Computed values

According to CAM-B3LYP, S at the O position ($\mathrm{S_{O}}$) (4-fold site) in WHgO$_{4}$ (space group C2/c) (1/16 substitution) has a calculated largest gap near E$_{F}$ of 6.216 eV and a calculated energy gap between occupied and unoccupied states of 6.216 eV.
According to hybrid DFT (HSE06), a neutral O vacancy (site 6 of 8) in Mg2CdZnO4 (space group Pm) (64-atom cell) has a calculated largest gap near E$_{F}$ of 1.884 eV and a calculated energy gap between occupied and unoccupied states of 1.884 eV.
According to DFT (LDA), scheelite WSrO$_{4}$ has a calculated largest gap near E$_{F}$ of 4.419 eV and a calculated energy gap between occupied and unoccupied states of 4.419 eV.
At the hybrid DFT (HSE06) level, As substituting for S in Rb2Cu2STe (space group Amm2) (1 in 6) shows a calculated largest gap near E$_{F}$ of 1.176 eV, a calculated energy gap between occupied and unoccupied states of 1.160 eV, a net spin magnetic moment per cell of 1 μ_B and a largest local magnetic moment (spin contribution) of 0.311 μ_B.
At the hybrid DFT (HSE06) level, Cu at the Zn position ($\mathrm{Cu_{Zn}}$) (site 2 of 2) in Zn$_{2}$Ba$_{2}$PAsO (space group Cm) (1/8 substitution) shows a calculated largest gap near E$_{F}$ of 1.254 eV and a calculated energy gap between occupied and unoccupied states of 0.000 eV.
At the LAK level, Pb at the Ge position ($\mathrm{Pb_{Ge}}$) in Ge$_{3}$Si$_{3}$N$_{8}$ (space group P-6) (1/6 substitution) shows a calculated largest gap near E$_{F}$ of 2.931 eV and a calculated energy gap between occupied and unoccupied states of 2.931 eV.
According to GW (G0W0@r²SCAN), Co at the Be position ($\mathrm{Co_{Be}}$) in zinc-blende BeSe (space group F-43m) (1/16 substitution) has a calculated largest gap near E$_{F}$ of 3.126 eV and a calculated energy gap between occupied and unoccupied states of 3.126 eV. As measured, undoped BeSe (F-43m) has a band gap of 4.2 eV.
According to DFT (r2SCAN), a neutral Zn vacancy ($\mathrm{V_{Zn}}$) (site 1 of 2) in Zn$_{4}$Mg$_{3}$O$_{7}$ (space group Imm2) (28-atom host supercell) has a calculated largest gap near E$_{F}$ of 1.823 eV and a calculated energy gap between occupied and unoccupied states of 0.019 eV.
At the AM05 level, a neutral Se-on-S antisite ($\mathrm{Se_{S}}$) (site 3 of 3) in Zn$_{8}$S$_{5}$Se$_{3}$ (space group Pmm2) (32-atom host supercell) shows a calculated largest gap near E$_{F}$ of 1.428 eV and a calculated energy gap between occupied and unoccupied states of 1.428 eV.
According to HSEsol, Sb at the Te position ($\mathrm{Sb_{Te}}$) (next to 3 Ge and 2 La) in AgLaGeTe$_{3}$ (space group P2$_{1}$/m) (1/12 substitution) has a calculated largest gap near E$_{F}$ of 0.579 eV, a calculated energy gap between occupied and unoccupied states of 0.063 eV, a net spin magnetic moment per cell of 1 μ_B and a largest local magnetic moment (spin contribution) of 0.229 μ_B.
According to hybrid DFT (HSE06), Se substituting for Cl in BaVO3Cl (space group Pnma) (1 in 8) has a calculated largest gap near E$_{F}$ of 1.810 eV, a calculated energy gap between occupied and unoccupied states of 1.810 eV, a net spin magnetic moment per cell of 1 μ_B and a largest local magnetic moment (spin contribution) of 0.715 μ_B.
According to DFT (r2SCAN), Hg at the Cd position ($\mathrm{Hg_{Cd}}$) in Zn$_{2}$CdMgO$_{4}$ (space group I-4m2) (1/5 substitution) has a calculated largest gap near E$_{F}$ of 0.484 eV and a calculated energy gap between occupied and unoccupied states of 0.484 eV.
At the evGW@r²SCAN level, a neutral Ca interstitial in CaIn2SnO6 (space group R3) (30-atom cell) (remark: doubtful) shows a calculated largest gap near E$_{F}$ of 1.777 eV.
At the DFT (LDA) level, a neutral Cs interstitial in Cs2TiSb2 (space group Ibam) (30-atom cell) (remark: doubtful) shows a calculated largest gap near E$_{F}$ of 0.227 eV.
At the DFT (PBEsol) level, a neutral Ge vacancy ($\mathrm{V_{Ge}}$) in Cs$_{2}$GeBr$_{6}$ (space group Fm-3m) (36-atom host supercell) (remark: doubtful) shows a calculated largest gap near E$_{F}$ of 0.293 eV.
At the r²SCAN0 level, Zn$_{2}$Cd$_{5}$Te$_{7}$ (space group R3m) shows a calculated largest gap near E$_{F}$ of 2.523 eV and a calculated energy gap between occupied and unoccupied states of 2.523 eV.
According to DFT (LDA), a neutral P vacancy (next to 3 Al and 1 In) in InAl5P6 (space group C222) (24-atom cell) (remark: doubtful: the moment doesn't fit the electron count, so bands are partly filled on this k-mesh) has a calculated largest gap near E$_{F}$ of 0.861 eV and a calculated energy gap between occupied and unoccupied states of 0.000 eV.
According to DFT (r2SCAN), GaSc$_{6}$N$_{7}$ (space group I4/mmm) has a calculated largest gap near E$_{F}$ of 0.447 eV and a calculated energy gap between occupied and unoccupied states of 0.447 eV.
According to hybrid DFT (HSE06), Sr at the Ba position ($\mathrm{Sr_{Ba}}$) in Al$_{2}$CaBa$_{2}$P$_{4}$ (space group C2/m) (doped with 12.5% strontium) has a calculated largest gap near E$_{F}$ of 1.053 eV and a calculated energy gap between occupied and unoccupied states of 1.053 eV.
According to B3LYP, a neutral Sc-on-Mg antisite in MgScCrS4 (space group Imma) (28-atom cell) has a calculated largest gap near E$_{F}$ of 1.889 eV, a calculated energy gap between occupied and unoccupied states of 0.000 eV, a net spin magnetic moment per cell of 13 μ_B and a largest local magnetic moment (spin contribution) of 3.131 μ_B.
According to r²SCAN0, a neutral O vacancy (next to 1 Hf) in Sr$_4$HfCoO$_8$ (space group No. 65) (28-atom cell) (remark: doubtful: a hybrid seldom loses a moment, so this one has probably kept a false state from its start) has a calculated largest gap near E$_{F}$ of 4.306 eV, a calculated energy gap between occupied and unoccupied states of 4.306 eV, a net spin magnetic moment per cell of 0.000 μ_B and a largest local magnetic moment (spin contribution) of 0.000 μ_B.
According to DFT (r2SCAN), Ta at the Fe position ($\mathrm{Ta_{Fe}}$) in rhombohedral FeBiO$_{3}$ (space group R3c) (1/6 substitution) (remark: doubtful: the moment doesn't fit the electron count, so bands are partly filled on this k-mesh) has a calculated largest gap near E$_{F}$ of 1.590 eV and a calculated energy gap between occupied and unoccupied states of 0.000 eV.
According to PBE0, a neutral H interstitial ($\mathrm{H_{i}}$) in beta-KSiH$_{3}$ (40-atom host supercell) has a calculated largest gap near E$_{F}$ of 1.841 eV, a calculated energy gap between occupied and unoccupied states of 1.841 eV, a net spin magnetic moment per cell of 1 μ_B and a largest local magnetic moment (spin contribution) of 0.102 μ_B.
According to DFT (PBEsol), In substituting for Ge in Ba3GeO5 (space group P-43m) (1 in 4) has a calculated largest gap near E$_{F}$ of 2.667 eV and a calculated energy gap between occupied and unoccupied states of 0.000 eV.
At the HISS+SOC level, HgCd$_{5}$S$_{3}$Se$_{3}$ (space group P3m1) shows a calculated largest gap near E$_{F}$ of 1.260 eV and a calculated energy gap between occupied and unoccupied states of 1.260 eV.
At the hybrid DFT (HSE06) level, S at the O position ($\mathrm{S_{O}}$) (site 1 of 2) in hexagonal TiBaO$_{3}$ (1/18 substitution) shows a calculated largest gap near E$_{F}$ of 2.167 eV and a calculated energy gap between occupied and unoccupied states of 2.167 eV. In experiments on undoped TiBaO3 (perovskite, P4mm), the band gap is 3.3 eV (approximate).
At the DFT (r2SCAN) level, Cr at the vanadium position ($\mathrm{Cr_{V}}$) (site 1 of 2) in VNaCs$_{2}$F$_{6}$ (space group R-3m) (1/4 substitution) (remark: doubtful: the run may have ended in a false, metastable or unconverged electronic or spin state) shows a calculated largest gap near E$_{F}$ of 1.831 eV and a calculated energy gap between occupied and unoccupied states of 0.000 eV.
At the hybrid DFT (HSE06) level, In at the Ag position ($\mathrm{In_{Ag}}$) in Ag$_{2}$O$_{3}$ (space group Fdd2) (doped with 12.5% indium) shows a calculated largest gap near E$_{F}$ of 1.541 eV and a calculated energy gap between occupied and unoccupied states of 1.541 eV.
At the hybrid DFT (HSE06) level, Hg$_{3}$Cd$_{3}$SeTe$_{5}$ (space group P1) shows a calculated largest gap near E$_{F}$ of 0.432 eV and a calculated energy gap between occupied and unoccupied states of 0.432 eV.
According to HISS, a neutral Al vacancy ($\mathrm{V_{Al}}$) (site 2 of 3) in Al$_{3}$In$_{2}$N$_{5}$ (space group R3m) (40-atom host supercell) has a calculated largest gap near E$_{F}$ of 1.031 eV, a calculated energy gap between occupied and unoccupied states of 0.944 eV, a net spin magnetic moment per cell of 3 μ_B and a largest local magnetic moment (spin contribution) of 0.697 μ_B.
At the B3LYP level, InCs$_{2}$F$_{5}$ (space group P4/mmm) shows a calculated largest gap near E$_{F}$ of 7.184 eV and a calculated energy gap between occupied and unoccupied states of 7.184 eV.
At the hybrid DFT (HSE06) level, Ca at the K position ($\mathrm{Ca_{K}}$) in NbKO$_{3}$ (space group P4mm) (doped with 25% calcium) shows a calculated largest gap near E$_{F}$ of 3.031 eV and a calculated energy gap between occupied and unoccupied states of 0.000 eV.